Calculated properties

formula & space group & theory & remark & result \\
\hline
double perovskite Cs₂NaBiBr₆ & - & PBEsol & - & calculated density 4.42 g/cm^3 \\
Ba1 N2 Si1 & Cmce & r2SCAN+rVV10 & - & calculated density 5.33 g/cm^3; energy above the lowest-energy combination of other phases -134 meV atom⁻¹; cohesive energy 5.61 eV atom⁻¹ \\
c-BN & - & a calculation of effective masses (r2SCAN on HSE06's structure, without spin-orbit coupling) & - & average hole effective mass 0.62 m₀; electron density-of-states effective mass 0.88 m₀; electron effective mass in the lightest direction 0.38 m₀; electron effective mass in the heaviest direction 0.38 m₀; energy separation to the next conduction band at the CBM 4.91 eV; density of states effective mass of holes mdh 2.16 m₀ \\
Ge1 Li2 Pb1 S4 & I4̄2m & r2SCAN & without LO-TO splitting & ω_max(Γ) 391 cm⁻¹ \\